{"formula": "β-Ga₂O₃ (C2/m) with 8.33% V occupancy of the Ga sublattice (N_V = 3.2×10²¹ cm⁻³)", "case": "periodic array of neutral dopants, site beside 6 O, at the undoped r2SCAN lattice, no spin-orbit coupling", "xc": "TASK on r2SCAN geometries", "remark": "not checked against measurements", "theoretical mean energy of the second-lowest majority-spin V d gap level relative to the VBM [eV]": 3.50, "theoretical bottom of the second-lowest majority-spin V d level in the gap (above the valence band edge) [eV]": 3.45, "theoretical top of the second-lowest majority-spin V d level in the gap (above the valence band edge) [eV]": 3.52, "percentage occupation of the second-lowest majority-spin V d-derived level in the band gap [%]": 0.0, "share on V of the second-lowest majority-spin V d level in the gap [%]": 89}
{"formula": "V-doped 4H-SiC (P6₃mc, 1.3×10²¹ cm⁻³, 2.78% of C sites substituted)", "case": "periodic array of neutral dopants, site beside 4 Si (hexagonal), at the undoped r2SCAN lattice, site symmetry m, no spin-orbit coupling", "xc": "HSE06 on r2SCAN geometries", "remark": "not checked against measurements; another form is close in energy, and other methods may prefer it", "theoretical mean energy of the second-lowest majority-spin V d gap level relative to the VBM [eV]": 1.28, "theoretical bottom of the second-lowest majority-spin V d level in the gap (above the valence band edge) [eV]": 0.94, "theoretical top of the second-lowest majority-spin V d level in the gap (above the valence band edge) [eV]": 1.55, "percentage occupation of the second-lowest majority-spin V d-derived level in the band gap [%]": 100, "share on V of the second-lowest majority-spin V d level in the gap [%]": 65}